Computed values

GW (G0W0@r2SCAN) predicts that cinnabar (HgS) (P3221) (+4.5% shear strain between [1-100] and [11-20]) has a theoretical smallest direct gap of 2.795 eV. In the lab, unstrained HgS (α (cinnabar, hexagonal), P3121) shows a band gap of 2.0 eV. HSE06+D3 predicts that BiTe2Cl4 (P-1) (same cell size and shape as BiTe2Br4) has a theoretical smallest direct gap of 1.877 eV. HSE gives Be4RbAs3 (P4/mmm) a theoretical smallest direct gap of 1.464 eV. DSH gives gallium dichloride (Cm) a theoretical smallest direct gap of 5.800 eV. vdW-DF3-opt1 gives Y2C3N6 (C2/m) (+2.4% isotropic strain within the (001) plane) a theoretical smallest direct gap of 2.578 eV. GGA-PBEsol gives HgSnS2 (P3m1) a theoretical smallest direct gap of 0.973 eV. HSE06+D3(BJ) gives C6H10N2O4 (Ibam) (at p = 4.5 GPa) a theoretical smallest direct gap of 2.381 eV. r²SCAN gives Sn3Ge2Si7 (P3m1) a theoretical smallest direct gap of 0.340 eV. HSE predicts that In4Ga2P5As (P3m1) has a theoretical smallest direct gap of 0.941 eV. HSE predicts that Pt2InYO7 (Imma) has a theoretical smallest direct gap of 3.718 eV. HSE gives Na3NbS2Se2 (Cmm2) (on the lattice of Ag3NbS2Se2) a theoretical smallest direct gap of 3.488 eV. DD-RSH-CAM gives C14H18Au2Cl4N2 (C2/m) (+0.75% isotropic strain within the (001) plane) a theoretical smallest direct gap of 4.155 eV. vdW-DF-cx gives Cd4Se3Te (Cm) (+1.2% isotropic strain within the (100) plane) a theoretical smallest direct gap of 0.486 eV. LDA+U predicts that TiZrBa2O6 (P4/mmm) has a theoretical smallest direct gap of 2.311 eV. GW (G0W0@r2SCAN) gives Zn3Cd2MgTe6 (Cm) (-0.75% isotropic strain within the (010) plane) a theoretical smallest direct gap of 2.086 eV. DFT-LDA predicts that CdZnSr4Si4O2S12 (P-4) (uniaxial strain ∥ [100]: +3%) has a theoretical smallest direct gap of 3.045 eV. HSEsol gives Rb2O8IBr (I-4m2) (at p = 5 GPa) a theoretical smallest direct gap of 4.609 eV. rev-vdW-DF2 gives scandium tantalate (P21) (sheared by +3% between the [100] and [010] axes) a theoretical smallest direct gap of 3.219 eV. LAK predicts that calcium pyrotantalate (Fd-3m) (uniaxial strain ∥ [111]: +0.8%) has a theoretical smallest direct gap of 2.940 eV. r2SCANh predicts that Ga2O3 (Pnma) has a theoretical smallest direct gap of 3.291 eV. In the lab, Ga2O3 (β, monoclinic, C2/m) shows a smallest direct gap of 4.76 eV. GGA-PBEsol predicts that Na3TeF (Pm-3m) (+1% isotropic strain within the (001) plane) has a theoretical smallest direct gap of 2.332 eV. GLLB-SC gives vacancy-ordered double perovskite Cs2TeBr6 (Fm-3m) (+1.5% uniaxial strain along [001]) a theoretical smallest direct gap of 3.711 eV. HSE predicts that Hg4MgS2Se3 (R3m) (-0.75% isotropic strain within the (0001) plane) has a theoretical smallest direct gap of 0.348 eV. HSE gives PbCdSTe (R3m) (+1.5% biaxial strain in the (0001) plane) a theoretical smallest direct gap of 1.110 eV, an energy relative to the unstrained cell of 3.019 meV/atom and a mean in-plane stress, positive in tension of 1.244 GPa.